Calculated properties

At the r²SCAN level, Ge in Si(001) at +3.5% strain under Cl at Δμ = −0.6 eV shows an excess surface free energy per unit area of 0.984 J m-2, a distance to the nearest boundary in the phase diagram of 0.40 eV and an energy of segregation of -0.0371 eV.